Compound  Space group  System  Method  Shortest Cl-Mo distance [Å]  Shortest Cl-C distance [Å]  Distance of Cl from the nearest ideal Mo site (a vacated one) [Å]  Distance of Cl from the nearest vacated C site [Å]
Mo2C  Pbcn, No. 60  Cl bound to the Mo vacancy, Cl with 3 Mo and 4 C neighbors, host C shifted to off-lattice positions  r²SCAN  2.34  2.70  0.99  1.8